{"compound": "[Y(C₁₀H₁₂N₂O₈)(H₂O)₂]- in aqueous media", "system": "dodecahedral, singlet, ligand bound by 2 amine N and 4 carboxyl O; ligand, in any protonation state: ethylenediaminetetraacetate", "method": "ωB97M-V/SMD//B3LYP-D4 with no outer waters", "orbital energy of the HOMO [eV]": -9.671, "energy of the lowest unoccupied molecular orbital (which may be diffuse) [eV]": 0.678, "ΔG_solv (implicit solvent) [kJ/mol]": -373.9, "μ (center-of-mass origin) [D]": 0.55}
{"compound": "gas-phase protolysis Cu(iPr-amd) + H2O2 → Cu(OOH) + HiPr-amd", "system": "HiPr-amd: N,N'-diisopropylacetamidine, iPr-amd: N,N'-diisopropylacetamidinate", "method": "PBE0-D3(BJ)//ωB97X-D3(BJ)", "remark": "the same calculation in ωB97M-V missed its lab check on transition metals' reaction enthalpies", "ΔH_rxn at 298 K [kJ/mol]": 46.3}
{"compound": "CCO* → CO* + C* on Rh(100)", "method": "optB88-vdW//rev-vdW-DF2", "remark": "the same calculation in rev-vdW-DF2 missed its lab check", "reaction barrier measured from the adsorbed reactant [eV]": 0.51}
{"compound": "SiBr₃CH₃* → SiBr₃* + CH₃* on the Si-terminated ZrSi₂(021) surface (c < a < b)", "method": "rev-vdW-DF2", "remark": "this method missed its lab check; only an estimate, as no saddle converged; further bonds break past the saddle", "reaction barrier measured from the adsorbed reactant [eV]": 1.01, "apparent activation energy relative to the gas-phase reactant [eV]": 0.50}
{"compound": "Al(111) (clean surface)", "system": "ordered monolayer of the phosphonic acid C12H27O3P (R-PO(OH)2 → RPO3H* + ½ H2, R = dodecyl), 4.84 × 10¹⁴ molecules/cm², 1 per cell", "method": "rev-vdW-DF2", "remark": "this kind of calculation missed its lab check; such changes were mostly too negative; a thicker slab binds a little more weakly", "WF shift vs. uncoated substrate [eV]": -2.11}
{"compound": "c-BN", "system": "C_B defect, defect charge -1, Cs point symmetry", "method": "HSE06 at r²SCAN's lattice", "⟨d(C–N)⟩ over 3 N neighbors of the defect C [angstrom]": 1.479}
{"compound": "Hf", "space_group": "P6₃/mmc, hexagonal", "system": "Be in solid solution", "method": "RPBE on r²SCAN geometries", "remark": "the same calculation in r2SCAN missed its lab check", "equilibrium activation energy for diffusion by the interstitial mechanism, relative to its most stable site [eV]": 1.68}
{"compound": "bare β-Si3N4(0001)", "system": "surface N atom (bonded to H and 2 Si; 0.3 Å below the adsorbate-free surface's top heavy atom) beside reacted Pt(MeCp)Me3 (split into C9H15Pt (on N and Si) and H (on N)), coverage 0.67 per nm²", "method": "HSE06 ΔSCF on r²SCAN+rVV10 geometries", "remark": "its lab check passed, but had no case like this; the surface is metastable, as it has a lower form; other products may be lower", "EB(N 1s) (adsorbate-free surface E_vac = 0, calibrated to one experimental line) [eV]": 403.55, "N 1s core-level shift with respect to the substrate line [eV]": 0.89}
{"compound": "0.5 ML O(3-fold hollow)/Mo(110)-(2×1)", "system": "C atom (bonded to H and 2 C, and to Mo of the surface) of intact adsorbed (benzene)(1,3-cyclohexadiene)ruthenium, surface concentration Γ = 0.89 nm⁻²", "method": "RPBE ΔSCF on r²SCAN+rVV10 geometries", "remark": "not checked against measurements; partly dissociated, with a bond stretched by over 18%; at best metastable, as a reacted form is lower", "core-level C 1s binding-energy shift (relative to C bonded to H, 2 C and Ru in gaseous Ru(C6H6)(chd), a mean over 6 such atoms, after adding the adsorbate-free surface's work function) [eV]": -1.37}
{"compound": "amorphous Ga-Zn mixed oxide with a molar Ga-to-Zn ratio of 1:5", "system": "O atom (bonded to 4 Zn; 3.54 Å from the defect) at interstitial H (charge -1; as a hydroxyl; nearest metals Zn at 2.5 Å, Zn at 2.5 Å, Zn at 2.6 Å, Zn at 2.6 Å and Zn at 2.9 Å)", "method": "LAK on r²SCAN geometries", "remark": "such values missed their lab check; a learned potential made the glass; it may ionize in a larger cell; metals trap two of the electrons, and in HSE06 such forms are almost never as stable as charge +1; includes a lasting rearrangement of the glass", "C_Q(¹⁷O) [MHz]": 2.90}
{"compound": "4H-CSi", "space_group": "P6₃mc, hexagonal", "system": "vanadium incorporated on the Si sublattice adjacent to the H interstitial, at a cubic (k) Si lattice site, total spin moment 1 μB in the -1 charge state and 2 μB in the -2 charge state", "method": "r2SCAN", "remark": "such values missed their lab check", "emission linewidth at 0 K for hole capture by the -2 charge state [eV]": 0.39}
{"compound": "α-cristobalite SiO₂ (101) with 4.9 Q3 silanols/nm², after 2.5 HF/nm² was added", "system": "one impact of a neutral 50 eV Ar atom, normal incidence, aimed 0.1 Å from the highest Si atom, on a line passing 0.65 Å from an F 0.4 Å above the top and 0.10 Å from an Si 1.1 Å below the top, slab at 0 K", "method": "r2SCAN", "remark": "not checked against measurements; a longer run might end differently; an atom too slow to escape was removed all the same; one trajectory, not a mean", "total-energy difference, final state (relaxed slab, departed species at rest) minus initial state (undisturbed slab, free projectile) [eV]": 5.09}
{"compound": "amorphous Ga-Zn mixed oxide with a molar Ga-to-Zn ratio of 2:1", "system": "O atom (bonded to 2 Ga and 1 Zn; 3.14 Å from the defect) at an O vacancy holding one H (charge -1; as H on metal; the missing O was bonded to 2 Ga and 1 Zn; nearest metals Ga at 1.6 Å, Zn at 1.8 Å, Ga at 3.1 Å, Zn at 3.4 Å and Ga at 3.5 Å)", "method": "HSE06 on r²SCAN geometries", "remark": "such values missed their lab check; a learned potential made the glass; metals trap two of the electrons", "C_Q(¹⁷O) [MHz]": 4.89}
{"compound": "otherwise clean Si(001)-2×1 with a top layer of Ge", "system": "reaction AsH* → As* + H* (decomposition of an adsorbed fragment; the group's H moves to a surface Ge atom that is two bonds from its site) bridging the two atoms of one dimer (Ge and Ge), A_cell = 2.36 nm²", "method": "HSE06-D3(BJ)//r²SCAN+rVV10", "remark": "not checked against measurements; the path was followed in a higher electronic state", "reaction energy [eV]": 0.36}
{"compound": "Ti on the Sc site at the coincidence interface between Al₃Sc(111) and N-terminated TiN(111)", "system": "1 solute per 0.87 nm², 1:4 surface unit cell match, twist angle 0°, TiN strain -3.4% and -3.4%", "method": "PBEsol", "remark": "the same calculation in r2SCAN missed its lab check; an idealized interface, with no sites tried inside the TiN; the conductor would break within itself first", "Rice-Wang change in cleavage work per impurity atom (negative when embrittling), impurity left on the Al₃Sc side of the cleaved interface [eV]": -0.17}
{"compound": "dissociation of adsorbed Al(C₂H₅)F₂ into adsorbed AlF₂ and C₂H₅ on the Al-terminated NiAl(100) surface", "method": "harmonic transition-state theory on optB88-vdW//rev-vdW-DF2", "remark": "the same calculation in rev-vdW-DF2 missed its lab check on barriers", "log₁₀ of the forward rate constant kf (s⁻¹) at 200 °C": 6.7, "log₁₀ of the forward rate constant kf (s⁻¹) at 300 °C": 7.7, "log₁₀ of the forward rate constant kf (s⁻¹) at 400 °C": 8.4, "log10(k_rev/s⁻¹) at 300 °C, per site at unit coverages": 7.7, "log10 of the reactive sticking coefficient at 300 °C": 0.0}